DFT results

rev-vdW-DF2 predicts that WOI2 adsorbed on the Si-terminated (112) surface of tetragonal WSi2 (remark: the surface itself rearranges; some starts fell apart, so it may be short-lived) has a minimum bond length from adsorbed-species tungsten to surface silicon of 2.49 angstrom, a shortest W_ads–W_surf distance of 3.05 angstrom, a minimum bond length from adsorbed-species iodine to surface silicon of 2.59 angstrom, a minimum bond length from adsorbed-species oxygen to surface silicon of 1.69 angstrom, a minimum bond length from adsorbed-species oxygen to surface tungsten of 2.12 angstrom and a longest W–I bond in the adsorbed species of 2.99 angstrom.